First-principles data

formula	case	method	remark	C 1s binding energy (referenced to the vacuum level of the adsorbate-free surface, calibrated to one measured line) [eV]
bare monoclinic ZrO2(-111)	C atom (bonded to 3 H and In; C-In 2.16 Å) of intact adsorbed InMe3, coverage 0.75 per nm²	HSE06 ΔSCF on r²SCAN+rVV10 geometries	its lab check passed, but had no case like this	288.36
(101)-oriented α-cristobalite SiO2 with 4.9 × 10¹⁴ surface F atoms/cm²	C atom (bonded to 3 H and C; C-C 1.53 Å; one of 3 alike) of intact adsorbed Hf(NEtMe)4, 0.61 nm⁻² coverage	PBEsol ΔSCF on r²SCAN+rVV10 geometries	its lab check passed, but had no case like this	290.62
hydroxylated monoclinic HfO2(-111), with 2.3 terminal OH and 2.3 bridging OH per nm²	C atom (in C9H17N2Zr; bonded to H, 2 C and Zr; one of 5 alike) of the adsorbed product of the step O-H* + ZrCp(NMe2)3 → O-Zr(C5H5)(NMe2)2* + HNMe2, coverage 0.76 per nm²	r²SCAN ΔSCF on r²SCAN+rVV10 geometries	its lab check passed, but had no case like this; the product may have lower forms	289.62
amorphous Al2O3 with 7.2 OH groups/nm²	C atom (bonded to 3 C and Hf; one of 2 alike) of intact adsorbed Hf(MeCp)2Me(OMe), 0.45 nm⁻² coverage	HSE06 ΔSCF on r²SCAN+rVV10 geometries	its lab check passed, but had no case like this; one small patch, and a learned potential made the glass; the surface is metastable, as it has a lower form; a bond of the surface opens	289.67